First-principles data

1. indium(II) telluride (InTe) (P-3m1): rVV10 frequency of the lowest Γ-point optical mode (negative values denote imaginary frequencies) 31.16 1/cm
2. Nb2MoCo (P4/mmm), +3.6% uniaxial strain along [001]: DFT-r2SCAN frequency of the lowest Γ-point optical mode (negative values denote imaginary frequencies) 103.9 1/cm
3. Li3TaSe4 (P-43m): rSCAN (remark: doubtful: it includes the strain energy of another functional's geometry) formation energy per atom -1.2 eV per atom
4. PtAg5 (Cmmm): PET-OMat-S (machine-learned potential) frequency of the lowest Γ-point optical mode (negative values denote imaginary frequencies) 88.66 1/cm
5. VFe3 (Pm-3m), -0.5% uniaxial strain along [111]: SCAN (remark: doubtful) density of states N(E) averaged over approximately EF ± 0.2 eV 0.892 states/eV per atom, avg. Fermi velocity vF 2.372 10⁵ m/s, spin polarisation near the Fermi level -93.03 %, maximum site-projected spin moment 2.335 Bohr magnetons, E(ε) − E(0) -0.664 meV per atom, axial stress under uniaxial loading (tensile positive) 3.432 GPa
6. SnSi5 (P3m1), on the lattice of GeSi5: DFT-PBEsol mean nearest-neighbour distance 2.323 angstrom, avg. NN distance at the Sn site (4 neighbors) 2.468 angstrom
7. CuAl5 (P-3m1): PET-OMat-S (machine-learned potential) V/N 15 Å3/atom
8. WSiC2 (Pmn21): DFT-r2SCAN cell length a 3.094 angstrom, b lattice parameter 6.655 angstrom, cell parameter along the c axis 4.493 angstrom, density 8.469 g/cm3, mean nearest-neighbour distance 1.910 angstrom
9. MnCo2Ni2 (C2/m): DFT-PBEsol average distance from Ni to its 12 nearest neighbors 2.459 angstrom, average distance from Co to its 12 nearest neighbors 2.456 angstrom
10. ordered Sr1.75Ca0.25P (R3m): r2SCAN+D3(BJ) density of states N(E) averaged over approximately EF ± 0.4 eV 0.460 states/eV per atom, highest Γ-point phonon frequency of the simulation cell 270.8 1/cm, energy of mixing ΔE_mix (reference states: Sr2P and Ca2P, both in space group R-3m) 1.966 meV per atom
11. CdSc2Ag (P4/mmm): PET-OMat-S (machine-learned potential) bulk modulus B0 70 GPa
12. ordered Zn0.5Cd0.5S0.5Se0.5 (Pmm2): DFT-PBEsol V/N 23 Å3/atom
13. ordered Rb0.2Cs0.8F (C2/m): PET-MAD-S 1.6 (machine-learned potential) bulk modulus B0 24 GPa
14. SrPdCuGe2 (I-4m2): PET-OMAD-S (machine-learned potential) formation energy per atom -0.6 eV per atom
15. BSiPN4 (R3): AM05 (remark: doubtful: it includes the strain energy of another functional's geometry) formation energy per atom -0.9 eV per atom
16. AuAg5 (P4/mmm): DFT-r2SCAN density of states N(E) averaged over approximately EF ± 0.2 eV 0.265 states/eV per atom, direction-averaged Drude plasma frequency 8.896 eV, unscreened plasma energy in the basal plane 9.237 eV, bare c-axis plasma frequency ωp,c 8.170 eV, orientation-averaged ρλ product 8.867 10⁻¹⁶ Ω m², basal-plane ρλ 8.196 10⁻¹⁶ Ω m²